DFT results

PET-OMat-S (machine-learned potential) predicts that tetragonal Mn2Sb (uniaxial strain ε = +1.5% along [001]) has a strain energy of 1.790 meV per atom and a stress along the uniaxial loading direction (positive for tension) of 2.215 GPa. PBE+D3(BJ) predicts that Bi4Te2Se in No. 166 (+1.6% [1-100] uniaxial strain, lateral dimensions fixed) has a strain energy of 2.064 meV per atom and a stress along the uniaxial loading direction (positive for tension) of 1.236 GPa. PET-MAD-S 1.6 (machine-learned potential) predicts that CuRuRhNiAl4 in No. 25 (+0.75% shear deformation between [100] and [010]) has a strain energy of 0.294 meV per atom and a shear stress of 0.960 GPa. PBE predicts that chlorargyrite (AgCl) (-3% (110) biaxial strain) has a strain energy of 4.208 meV per atom and an average of the two in-plane principal stresses (tension taken as positive) of -0.982 GPa. PET-OMat-S (machine-learned potential) gives Ba2TiSnO6 in No. 25 (+0.5% (010) biaxial strain) a strain energy of 0.476 meV per atom and an average of the two in-plane principal stresses (tension taken as positive) of 1.081 GPa. optB86b-vdW gives ordered Sb2S1.5Te1.5 in No. 12 (+2% (001) biaxial strain) a strain energy of 3.976 meV per atom and an average of the two in-plane principal stresses (tension taken as positive) of 1.071 GPa. MACE-MPA-0 (machine-learned potential) predicts that HfRu2IrO8 in No. 47 (+4.5% (100) biaxial strain) has a strain energy of 38.09 meV per atom and an average of the two in-plane principal stresses (tension taken as positive) of 11.08 GPa. PBE gives WFeCo2P2 in No. 26 (-1.5% (001) biaxial strain) (remark: doubtful) a strain energy of 6.166 meV per atom. SevenNet-0 (machine-learned potential) gives LaAl3C3 in P63/mmc (+2.4% biaxial strain in the (0001) plane) a strain energy of 12.73 meV per atom and an average of the two in-plane principal stresses (tension taken as positive) of 6.133 GPa. PET-MAD-S 1.6 (machine-learned potential) predicts that LaNiBN in No. 129 (+3% (100) biaxial strain) has a strain energy of 14.36 meV per atom and an average of the two in-plane principal stresses (tension taken as positive) of 5.840 GPa. CHGNet 0.3.0 (machine-learned potential) predicts that BaSrTiZrO6 in No. 216 (-2.4% (001) biaxial strain) has a strain energy of 15.44 meV per atom and an average of the two in-plane principal stresses (tension taken as positive) of -7.909 GPa. PET-OMAD-S (machine-learned potential) predicts that MgCu2VO4 in P-6m2 (-1.5% biaxial strain in the (0001) plane, other dimensions held) has a strain energy of 5.852 meV per atom and an average of the two in-plane principal stresses (tension taken as positive) of -5.969 GPa.